Simulation summary

r2SCAN predicts that CaAlTeBr3 [P3m1] has a density of 3.51 g/cm³, an energy above competing phases of 3 meV/atom and a cohesive energy of 3.59 eV/atom. As measured, La3Ga (Pm-3m) has a superconducting temperature of 5.84 K (Cu3Au type). anisotropic Eliashberg theory in r2SCAN predicts that La3Ga [Pm-3m] has a superconducting temperature by anisotropic Eliashberg theory in r2SCAN of 16.1 K. PBEsol gives Yb2TlGe2 [P4/mbm] a mean linear thermal expansion at 300 K in the full quasi-harmonic approximation by PBEsol of 21.6 10⁻⁶/K, a share of the other modes' expansion at 300 K that stiffening modes cancel, by PBEsol of 5 % and a product of the bulk modulus at 0 K and the squared mean linear expansion at 300 K by PBEsol of 19.0 J/(m³ K²). r2SCAN gives SrNiSb [P-6m2] a net moment of 0.00 μB per atom.